Computed values

HSE06 predicts that the (001) surface of Y3Fe4Ga4 [I-43m] (10.9 Å film) has an electronic density of states near the Fermi level (within about 0.2 eV) of 0.369 states/eV per atom, a DOS spin polarization near EF of 42.00 % and a maximum atom-resolved spin moment of 2.870 μB.

HSE06 gives the (110) face of monoclinic AuAgCuIn3 [C2/m] (t_film = 14.1 Å) an electronic density of states near the Fermi level (within about 0.2 eV) of 0.295 states/eV per atom.

HSE06 gives a (100) thin film of IrSn4 (~13 Å thick, outermost Sn replaced by Pb) (remark: doubtful) an electronic density of states near the Fermi level (within about 0.2 eV) of 0.456 states/eV per atom.

r2SCAN+SOC gives the (10-10) face of hexagonal Y2Pt3Cu [P6_3/mmc] (t_film = 4.7 Å) an electronic density of states near the Fermi level (within about 0.2 eV) of 0.636 states/eV per atom.